r2SCAN run on As2S3SbY6 in C2/m finished: stiffness coefficient c11 = 186 GPa, stiffness coefficient c12 = 30.4 GPa, stiffness coefficient c13 = 32.1 GPa, stiffness coefficient c22 = 152 GPa, stiffness coefficient c23 = 68.8 GPa, stiffness coefficient c33 = 149 GPa
r2SCAN run on AlRh2Sc2 in Immm finished: stiffness coefficient c11 = 203 GPa, stiffness coefficient c12 = 104 GPa, stiffness coefficient c13 = 113 GPa, stiffness coefficient c22 = 271 GPa, stiffness coefficient c23 = 59.6 GPa, stiffness coefficient c33 = 184 GPa
r²SCAN+U run on Fe3MnO24P6V2 in P1 finished: stiffness coefficient c11 = 234 GPa, stiffness coefficient c12 = 123 GPa, stiffness coefficient c13 = 111 GPa, stiffness coefficient c22 = 219 GPa, stiffness coefficient c23 = 123 GPa, stiffness coefficient c33 = 235 GPa
r2SCAN run on CrCu2S8Ti3 in R-3m finished: stiffness coefficient c11 = 158 GPa, stiffness coefficient c12 = 68.1 GPa, stiffness coefficient c13 = 64.3 GPa, stiffness coefficient c33 = 167 GPa, stiffness coefficient c44 = 37.0 GPa, stiffness coefficient c14 = 4.7 GPa
r²SCAN+U run on Fe3O13P3Pb in P21/m finished: stiffness coefficient c46 = -2.8 GPa
r²SCAN+rVV10 run on Au2BaF12 in P1 finished: stiffness coefficient c45 = 4.0 GPa, stiffness coefficient c46 = -0.8 GPa, stiffness coefficient c56 = 0.1 GPa
r²SCAN+rVV10 run on Y6Sn2BiTe3 in C2/m finished: stiffness coefficient c11 = 137 GPa, stiffness coefficient c12 = 20.3 GPa, stiffness coefficient c13 = 22.9 GPa, stiffness coefficient c22 = 108 GPa, stiffness coefficient c23 = 54.7 GPa, stiffness coefficient c33 = 104 GPa
r2SCAN run on Au2RuZn5 in I4/mmm finished: stiffness coefficient c11 = 191 GPa, stiffness coefficient c12 = 104 GPa, stiffness coefficient c13 = 123 GPa, stiffness coefficient c33 = 172 GPa, stiffness coefficient c44 = 69.0 GPa, stiffness coefficient c66 = 46.4 GPa